Crystal  Case  Theory  Remark  Result
amorphous oxide of Ga and Zn in the atomic ratio 1:5  Zn atom (neighbours O at 1.97, 1.98, 1.98 and 2.00 Å; nearest metal Zn at 2.79 Å; 3.03 Å from the defect) at interstitial H (charge 0; as H on metal; nearest metals Zn at 1.7 Å, Zn at 1.7 Å, Ga at 2.9 Å, Zn at 3.0 Å and Zn at 3.1 Å)  r2SCAN meta-GGA  a learned potential made the glass; the structure isn't a minimum in HSE06; this form is never the stable one in HSE06  s-projected atomic spin population (PAW sphere) -0.002 electrons; np↑ − np↓ within the atomic PAW sphere -0.001 electrons; local d spin magnetization in the PAW sphere 0.007 electrons
amorphous oxide of In and Zn in the atomic ratio 1:5  In atom (neighbours O at 2.07, 2.08, 2.10 and 2.26 Å; nearest metal Zn at 2.98 Å; 2.16 Å from the defect) at an O vacancy (charge +1; the missing O was bonded to 3 In; nearest metals In at 1.9 Å, In at 2.2 Å, In at 2.9 Å, Zn at 3.1 Å and Zn at 3.2 Å)  LAK on r²SCAN geometries  a learned potential made the glass; it may ionize in a larger cell; this form is never the stable one in HSE06  s-projected atomic spin population (PAW sphere) 0.034 electrons; np↑ − np↓ within the atomic PAW sphere 0.042 electrons; local d spin magnetization in the PAW sphere 0.011 electrons
amorphous Ga2O3  Ga atom (neighbours O at 1.83, 1.86 and 1.91 Å; nearest metal Ga at 3.06 Å; 1.82 Å from the defect) with the most spin in its sphere at an O vacancy (charge +1; the missing O was bonded to 3 Ga; nearest metals Ga at 1.8 Å, Ga at 2.1 Å, Ga at 3.0 Å, Ga at 3.2 Å and Ga at 3.3 Å)  LAK on r²SCAN geometries  a learned potential made the glass; this form is never the stable one in HSE06  s-projected atomic spin population (PAW sphere) 0.175 electrons; np↑ − np↓ within the atomic PAW sphere 0.135 electrons; local d spin magnetization in the PAW sphere -0.004 electrons
amorphous InGaZnO4 of low density (5.24 g/cm³)  Ga atom (neighbours O at 1.83, 1.84 and 1.86 Å; nearest metal Ga at 3.06 Å; 1.82 Å from the defect) with the most spin in its sphere at an O vacancy (charge +1; the missing O was bonded to 2 In and 1 Ga; nearest metals Ga at 1.8 Å, In at 2.3 Å, In at 2.4 Å, Ga at 3.2 Å and In at 3.4 Å)  LAK on r²SCAN geometries  a learned potential made the glass; this form is never the stable one in HSE06  s-projected atomic spin population (PAW sphere) 0.109 electrons; np↑ − np↓ within the atomic PAW sphere 0.100 electrons; local d spin magnetization in the PAW sphere 0.007 electrons
amorphous oxide of Ga and Zn in the atomic ratio 5:1  Ga atom (neighbours O at 1.81, 1.90 and 1.94 Å; nearest metal Ga at 3.06 Å; 1.97 Å from the defect) with the most spin in its sphere at an O vacancy (charge +1; the missing O was bonded to 3 Ga; nearest metals Ga at 1.6 Å, Ga at 2.0 Å, Ga at 2.1 Å, Zn at 3.1 Å and Ga at 3.1 Å)  LAK on r²SCAN geometries  a learned potential made the glass; this form is never the stable one in HSE06  s-projected atomic spin population (PAW sphere) 0.169 electrons; np↑ − np↓ within the atomic PAW sphere 0.121 electrons; local d spin magnetization in the PAW sphere -0.002 electrons
amorphous oxide of Ga and Zn in the atomic ratio 2:1  Zn atom (neighbours O at 1.87, 1.97, 2.01, 2.24 and 2.34 Å; nearest metal Ga at 2.84 Å; 3.97 Å from the defect) at interstitial H (charge 0; as H on metal; nearest metals Zn at 1.8 Å, Zn at 1.9 Å, Zn at 2.8 Å, Zn at 3.1 Å and Ga at 3.3 Å)  r2SCAN meta-GGA  a learned potential made the glass; this form is never the stable one in HSE06  s-projected atomic spin population (PAW sphere) 0.005 electrons; np↑ − np↓ within the atomic PAW sphere 0.005 electrons; local d spin magnetization in the PAW sphere 0.010 electrons
amorphous oxide with a metal composition of In:Ga:Zn = 1:4:1  In atom (neighbours O at 2.05, 2.10, 2.13, 2.18 and 2.18 Å; nearest metal Zn at 3.05 Å; 4.47 Å from the defect) at an O vacancy (charge +1; the missing O was bonded to 1 In and 2 Ga; nearest metals In at 1.4 Å, Ga at 1.8 Å, Ga at 3.2 Å, Ga at 3.3 Å and Ga at 3.4 Å)  HSE06 on r²SCAN geometries  a learned potential made the glass; this form is never the stable one in HSE06  s-projected atomic spin population (PAW sphere) 0.001 electrons; np↑ − np↓ within the atomic PAW sphere 0.002 electrons; local d spin magnetization in the PAW sphere 0.001 electrons
amorphous oxide with a metal composition of In:Ga:Zn = 2:3:1  In atom (neighbours O at 2.13, 2.16, 2.16 and 2.25 Å; nearest metal In at 3.29 Å; 2.28 Å from the defect) with the most spin in its sphere at an O vacancy (charge +1; the missing O was bonded to 2 In and 1 Ga; nearest metals In at 2.3 Å, In at 2.4 Å, Ga at 2.9 Å, In at 3.0 Å and Zn at 3.4 Å)  LAK on r²SCAN geometries  a learned potential made the glass; it may ionize in a larger cell; this form is never the stable one in HSE06  s-projected atomic spin population (PAW sphere) 0.197 electrons; np↑ − np↓ within the atomic PAW sphere 0.062 electrons; local d spin magnetization in the PAW sphere -0.006 electrons
amorphous oxide of In and Ga in the atomic ratio 1:2  In atom (neighbours O at 2.14, 2.16, 2.20, 2.35 and 2.54 Å; nearest metal In at 3.05 Å; 2.26 Å from the defect) with the most spin in its sphere at an O vacancy (charge +1; the missing O was bonded to 4 In; nearest metals In at 2.2 Å, In at 2.3 Å, In at 2.3 Å, Ga at 3.3 Å and Ga at 3.6 Å)  LAK on r²SCAN geometries  a learned potential made the glass; it may ionize in a larger cell; this form is never the stable one in HSE06  s-projected atomic spin population (PAW sphere) 0.082 electrons; np↑ − np↓ within the atomic PAW sphere 0.035 electrons; local d spin magnetization in the PAW sphere 0.009 electrons
amorphous In-Ga-Zn oxide (In:Ga:Zn = 5:1:6)  In atom (neighbours O at 2.08, 2.12, 2.13, 2.15 and 2.17 Å; nearest metal Zn at 3.02 Å; 4.37 Å from the defect) at an O vacancy holding one H (charge 0; as H on metal; the missing O was bonded to 2 In and 2 Zn; nearest metals In at 1.8 Å, In at 2.0 Å, In at 2.5 Å, Zn at 2.5 Å and Zn at 2.8 Å)  LAK on r²SCAN geometries  a learned potential made the glass; it may ionize in a larger cell; this form is never the stable one in HSE06  s-projected atomic spin population (PAW sphere) 0.002 electrons; np↑ − np↓ within the atomic PAW sphere 0.002 electrons; local d spin magnetization in the PAW sphere 0.001 electrons
amorphous oxide of Ga and Zn in the atomic ratio 1:1  Ga atom (neighbours O at 1.87, 1.91, 1.92, 2.01 and 2.06 Å; nearest metal Ga at 3.11 Å; 3.82 Å from the defect) at interstitial H (charge 0; as H on metal; nearest metals Zn at 1.8 Å, Ga at 2.6 Å, Ga at 2.7 Å, Ga at 2.8 Å and Ga at 2.9 Å)  LAK on r²SCAN geometries  a learned potential made the glass; this form is never the stable one in HSE06  s-projected atomic spin population (PAW sphere) -0.001 electrons; np↑ − np↓ within the atomic PAW sphere -0.001 electrons; local d spin magnetization in the PAW sphere 0.001 electrons
amorphous oxide with a metal composition of In:Ga:Zn = 1:3:2  O atom (neighbours Ga at 1.84 Å (which has 4 O), In at 2.12 Å (5 O), In at 2.30 Å (5 O); 2.86 Å from the defect) at an O vacancy (charge +1; the missing O was bonded to 2 In, 1 Ga and 1 Zn; nearest metals In at 1.7 Å, Ga at 1.8 Å, Zn at 2.6 Å, In at 2.6 Å and Ga at 3.7 Å)  HSE06 on r²SCAN geometries  a learned potential made the glass; this form is never the stable one in HSE06  s-projected atomic spin population (PAW sphere) 0.004 electrons; np↑ − np↓ within the atomic PAW sphere 0.054 electrons